DFT results

MACE-MPA-0 (machine-learned potential) predicts that NiIrMo2 (Cmmm, no. 65) has an incompressibility of 291 GPa.

SevenNet-0 (machine-learned potential) gives YSc3Al4Si4 (Cm) an incompressibility of 91 GPa.

PBEsol gives IrTi2Si2 (P4/mbm, no. 127) an incompressibility of 195 GPa.

PET-OMAD-S (machine-learned potential) gives Pb7STe6 (R-3m) an incompressibility of 43 GPa.

PBEsol predicts that PdPtAl2 (P4/mmm, no. 123) has an incompressibility of 186 GPa.

SevenNet-0 (machine-learned potential) gives Hf3C2O (P-3m1, no. 164) an incompressibility of 232 GPa.

PET-OMAD-S (machine-learned potential) predicts that LiAlGe (F-43m) has an incompressibility of 59 GPa.

r2SCAN predicts that RhLaSi (P4/nmm, no. 129) (remark: doubtful: it relaxed to a cell whose proportions differ from the given one's by over 8%) has an incompressibility of 49 GPa.

MACE-MPA-0 (machine-learned potential) predicts that Y3PtNi2 (P4/mmm) has an incompressibility of 87 GPa.

AM05 gives RbLiMoO4 (I-4) an incompressibility of 20 GPa.

PET-OMat-S (machine-learned potential) predicts that AgCu3Si2Se6 (P1, no. 1) has an incompressibility of 59 GPa.

PBEsol predicts that TaNb3Mo4 (Pmmm) has an incompressibility of 237 GPa.